Calculated properties

r²SCAN run on diffusion of the interstitial F along the Σ3 (112)[1-10] symmetric tilt grain boundary in CsCl-type NiAl (remark: not checked against measurements) finished: defect segregation energy, E_seg, from the NiAl bulk to the boundary (negative for attraction) = -0.85 eV